{"formula": "RbVN₂", "sg": "I4̄2d", "case": "(112) facet", "xc": "r2SCAN", "surface energy per unit area [J/m^2]": 1.4}
{"formula": "La₁₆MnO₁₆Se₃S₈", "sg": "Fmm2", "case": "(021) facet", "xc": "r2SCAN", "remark": "perhaps lowered by a distortion", "surface energy per unit area [J/m^2]": 0.7}
{"formula": "Ti₄AlCO₂", "sg": "P6₃/mmc", "case": "(101̄2) facet", "xc": "r2SCAN", "surface energy per unit area [J/m^2]": 1.9}
{"formula": "Rb3Bi2I6Br3", "sg": "P21/c", "case": "(310) surface", "xc": "r2SCAN+rVV10", "surface energy per unit area [J/m^2]": 0.2}
{"formula": "Hf3NbO", "sg": "Pm-3m", "case": "(111) surface", "xc": "r2SCAN", "surface energy per unit area [J/m^2]": 2.0}
{"formula": "NaTaN₂", "sg": "I4̄2d", "case": "(112) facet", "xc": "r2SCAN", "remark": "may be polar", "surface energy per unit area [J/m^2]": 1.7}
{"formula": "beta-ZrSb₂", "case": "(210) facet", "xc": "r2SCAN", "surface energy per unit area [J/m^2]": 0.8}
{"formula": "ZrBe₈Sn₇As₁₂P₄", "sg": "P1", "case": "(010) facet", "xc": "r2SCAN", "remark": "may be polar", "surface energy per unit area [J/m^2]": 1.0}
{"formula": "Ba₄BiAsO", "sg": "I4mm", "case": "(110) facet", "xc": "r2SCAN+rVV10", "surface energy per unit area [J/m^2]": 0.6}
{"formula": "Rh₂GaGe₂", "sg": "P3̄m1", "case": "(101̄0) facet", "xc": "r2SCAN", "surface energy per unit area [J/m^2]": 1.1}
{"formula": "Mg₃Ni₂Ga₉", "sg": "Immm", "case": "(112) facet, spin polarization neglected", "xc": "r2SCAN+rVV10", "remark": "perhaps lowered by a distortion", "surface energy per unit area [J/m^2]": 1.1}
{"formula": "Ta₂TcOs", "sg": "Fm3̄m", "case": "(331) facet", "xc": "r2SCAN", "surface energy per unit area [J/m^2]": 3.0}
{"formula": "Zr2Ti3Os", "sg": "R-3m", "case": "(01-12) surface", "xc": "r2SCAN", "surface energy per unit area [J/m^2]": 2.1}
{"formula": "Ru₇IrO₁₆", "sg": "Immm", "case": "(110) facet", "xc": "r2SCAN", "surface energy per unit area [J/m^2]": 1.8}
{"formula": "Au₂(SeO₃)₂(SeO₄)", "sg": "Cmc2₁", "case": "(100) facet", "xc": "r2SCAN+rVV10", "surface energy per unit area [J/m^2]": 0.7}
{"formula": "CdZnS₂", "sg": "P4̄m2", "case": "(100) facet", "xc": "r2SCAN", "surface energy per unit area [J/m^2]": 0.5}
{"formula": "Ni₂Ga₂Ge", "sg": "P3̄m1", "case": "(011̄1) facet, spin polarization neglected", "xc": "r2SCAN", "surface energy per unit area [J/m^2]": 1.0}
{"formula": "LuBeGe", "sg": "P6̄m2", "case": "(101̄1) facet", "xc": "r2SCAN+rVV10", "surface energy per unit area [J/m^2]": 1.7}
{"formula": "Cu₂InO₄", "sg": "C2/m", "case": "(001) facet", "xc": "r2SCAN", "surface energy per unit area [J/m^2]": 0.2}
{"formula": "CaB₆", "sg": "Pm3̄m", "case": "(211) facet", "xc": "r2SCAN", "surface energy per unit area [J/m^2]": 2.4}
{"formula": "ZrCu₄Ag", "sg": "F4̄3m", "case": "(100) facet", "xc": "r2SCAN+rVV10", "surface energy per unit area [J/m^2]": 2.1}
{"formula": "Cu₅Au₆", "sg": "I4/mmm", "case": "(001) facet", "xc": "r2SCAN", "surface energy per unit area [J/m^2]": 0.8}
{"formula": "Ag16InB15Se32", "sg": "I-4", "case": "(110) surface", "xc": "r2SCAN", "surface energy per unit area [J/m^2]": 0.2}
{"formula": "Ta3Ge2", "sg": "P4/mbm", "case": "(201) surface", "xc": "r2SCAN", "surface energy per unit area [J/m^2]": 1.8}
{"formula": "BaGa3Sn", "sg": "I4mm", "case": "(103) surface", "xc": "r2SCAN", "surface energy per unit area [J/m^2]": 0.6}
{"formula": "Y₂O₂(TeO₃)", "sg": "P2₁/c", "case": "(111̄) facet", "xc": "r2SCAN", "surface energy per unit area [J/m^2]": 0.8}
{"formula": "YZrGe", "sg": "I4/mmm", "case": "(001) facet", "xc": "r2SCAN", "surface energy per unit area [J/m^2]": 0.9}
{"formula": "Nd₂CoGe₂", "sg": "C2/m", "case": "(201̄) facet, spin polarization neglected", "xc": "PBEsol", "surface energy per unit area [J/m^2]": 0.8}
{"formula": "MgAlSi", "sg": "Pnma", "case": "(112) surface", "xc": "PBEsol", "surface energy per unit area [J/m^2]": 0.8}
{"formula": "KCu₇Ga₈O₁₆", "sg": "C2/m", "case": "(120) facet", "xc": "r2SCAN", "surface energy per unit area [J/m^2]": 0.7}
{"formula": "Cu₁₆GaAl₁₅Se₁₆S₁₆", "sg": "C2", "case": "(021) facet", "xc": "r2SCAN", "surface energy per unit area [J/m^2]": 0.6}
{"formula": "AgMg₂GaS₄", "sg": "Pmn2₁", "case": "(100) facet", "xc": "r2SCAN+rVV10", "surface energy per unit area [J/m^2]": 0.7}